Calculated properties

Compound  Space group  System  Method  Remark  Result
TaC  Fm-3m  Al on Ta's site  RPBE on r2SCAN geometries  not checked against measurements  heat of solution of aluminum (references: bulk Al and bulk Ta) 1.58 eV
3C-SiC  F-43m  In on Si's site, charge -1, no free-carrier scattering  r2SCAN + T-matrix and Boltzmann transport  this method missed its lab check on dopants that give free carriers; the defect's scattering is probably a little low; may not be converged in the phonon mesh  lattice thermal conductivity at room temperature for a defect concentration of 1 × 10¹⁷ cm⁻³ 500 W/mK; lattice thermal conductivity at room temperature for a defect concentration of 1 × 10¹⁸ cm⁻³ 471 W/mK; lattice thermal conductivity at room temperature for a defect concentration of 1 × 10¹⁹ cm⁻³ 380 W/mK; lattice thermal conductivity κL (300 K, 1e20 defects/cm³) 211 W/mK
reaction between HF and In(OH)₂(OIn(OH)₂(H₂O))(H₂O) in water yielding InF(OH)₂(H₂O) and In(OH)₃(H₂O)  -  1 molar in pure water, molecules treated as undissociated, explicit solvent omitted  ωB97M-V/C-PCM//B3LYP-D4  checked against only a few measurements  ΔG_rxn at 25 °C -0.2 kJ mol⁻¹
pristine RuAl(110)  -  C atom (in C4H4S; bonded to H and C, and to Al and 2 Ru of the surface) of reacted thiophene (rearranged), surface coverage 1.00 nm⁻²  r2SCAN+rVV10  other products may be lower  bonded C–H distance 1.10 angstrom; C–C bond length 1.59 angstrom; C–Al bond length to the surface 2.01 angstrom; shortest C–Ru_surf bond distance 2.12 angstrom; C-Ru bond length to surface (max) 2.20 angstrom; Δz above the uppermost heavy atom of the adsorbate-free surface 1.4 angstrom
clean Ru(0001)  -  reaction [C4H6O]H* + RuO4 → [C4H6O]ORuO2(OH)* at a full inhibitor layer of butanal (bound by butanal → C4H7O* + ½ H2; 3.8 per nm²), 1.57 nm² supercell  r2SCAN+rVV10  its electronic state is in doubt  reacting H···O separation at the transition state 2.18 angstrom; reacting C···O separation at the transition state 1.82 angstrom; reacting C···H separation at the transition state 1.10 angstrom
gaseous PdS⁻  -  doublet, anion of: palladium monosulfide  ωB97X-D3(BJ)  -  E_ZPE 0.025 eV; vibrational wavenumber in the harmonic approximation 397 cm⁻¹
Ta(HBr)(NH)* on the N-terminated ε-TaN(101̄1) surface  -  -  r2SCAN+rVV10//rev-vdW-DF2  the same calculation in rev-vdW-DF2 missed its lab check  formation energy referenced to solid Ta and gas-phase HBr, NH₃ and H₂ -1.24 eV
InGaZnO₄ in the amorphous phase  -  O atom (bonded to 1 In, 1 Ga and 1 Zn at 1.87 to 2.10 Å), pristine, quenched model 2  HSE06 on r2SCAN geometries  such values missed their lab check; a learned potential made the glass  ¹⁷O quadrupole coupling constant (C_Q) 3.63 MHz